DFT results

formula, system, theory, remark, result
bare Mo(110), "reaction [CH3S]* + Mo(CO)6 → [CH3S]Mo(CO)5* + CO at a full inhibitor layer of methanethiol (bound by MeSH → CH3S* + ½ H2; 7.8 per nm²), less one molecule per cell,, 1.54 nm² cell", rev-vdW-DF2//r²SCAN+rVV10, not checked against measurements, reaction energy from the separated reactants to the adsorbed products 0.30 eV
the reaction hfac* + H2O* → Hhfac* + OH* on Rh(111), "Hhfac: hexafluoroacetylacetone (enol), hfac: hexafluoroacetylacetonate", r²SCAN+rVV10//rev-vdW-DF2, not checked against measurements; the slab's lower magnetic state isn't used, reaction energy for separately adsorbed reactants and products -0.04 eV
Ru(0001) (clean surface), "reaction AcOH → C2H3O2* + H* (by C-H scission; AcOH = acetic acid), lateral cell area: 1.01 nm²", RPBE//r²SCAN+rVV10, not checked against measurements, reaction energy to the adsorbed products relative to the separated reactants (annealed surface) 0.05 eV
the reaction cyclo[CH(SiCl2)CHCHCHCH]* → (Cp)* + SiCl2* on Co/Si-terminated CoSi2(110), -, rev-vdW-DF2, not checked against measurements, reaction energy for separately adsorbed reactants and products 0.34 eV
formation of Ta(HBr)(NH)Br4* from Ta(NH2)Br5* on the N-terminated (10-11) facet of ε-phase TaN, -, rev-vdW-DF2, this method puts whole depositions too far uphill, reaction energy for separately adsorbed reactants and products 1.36 eV
the reaction CH2NH2* → CH2NH* + H* on Si-terminated HfSi(210) (axes b < c < a), -, optB88-vdW//rev-vdW-DF2, not checked against measurements, reaction energy for separately adsorbed reactants and products -0.21 eV
cyclo[CH(CH2CH3)CH2CH2CH2CH2]* to cyclo[C(CH2CH3)CH2CH2CH2CH2]* + H* over Ni-terminated δ-Ni2Si(100) (axes b < a < c), -, optB88-vdW//rev-vdW-DF2, not checked against measurements, reaction energy for separately adsorbed reactants and products 0.56 eV
Cu(111) (clean surface), "reaction RuO4 → RuO3* + O* at a full inhibitor layer of butanoic acid (bound by nPrCOOH → C4H7O2* + ½ H2; 6.1 per nm²), less one molecule per cell,, lateral cell area: 1.48 nm²", r²SCAN+rVV10, "not checked against measurements; the inhibitors move aside, over an unknown barrier", reaction energy from the separated reactants to the adsorbed products -3.00 eV
"amorphous Si3N4 with 4.3 NH2 and 4.3 NH per nm², carrying the product of RuO4 → RuO4* (with new covalent bonds)", "reaction RuO2(μ-O)2* + H2 → RuHO(OH)(μ-O)2*, lateral cell area: 1.16 nm²", optB88-vdW//r²SCAN+rVV10, not checked against measurements; its edge-sharing tetrahedra may be unusually reactive; one patch of a glass that a learned potential made; the precursor's own reaction is doubtful; the slab has a lower form, reaction energy to the adsorbed products relative to the separated reactants (annealed surface) -0.22 eV
Ti(NH)I3 + H → Ti(NH)I2 + HI reaction with all species adsorbed on N/Ti-terminated TiN(100), -, rev-vdW-DF2, this method puts whole depositions too far uphill, reaction energy for separately adsorbed reactants and products 1.58 eV
SiBrCl3* → SiCl3* + Br* on the Si-terminated TaSi2(10-12) surface, -, r²SCAN+rVV10//rev-vdW-DF2, not checked against measurements, reaction energy for separately adsorbed reactants and products -1.23 eV
bare Ir(111), "reaction Ru(EtCp)2 → C14H17Ru* + H* (dissociative adsorption), 1.02 nm² cell", RPBE//r²SCAN+rVV10, not checked against measurements, "energy change from the separated reactants to the product, at the best site located 1.28 eV"